Na$_2$Ti$_3$O$_7$ (P2$_1$/m) was studied in r2SCAN (remark: without LO-TO splitting), where its top zone-centre optical mode equals 910 cm⁻¹.
TlScS2 (P63/mmc) (at 300 K) was studied in r2SCAN, where its median group velocity v$_g$ of the heat carriers in the most thermally resistive direction equals 2.2 km/s and its median lifetime of heat-carrying phonons along the direction of lowest thermal conductivity equals 17 ps.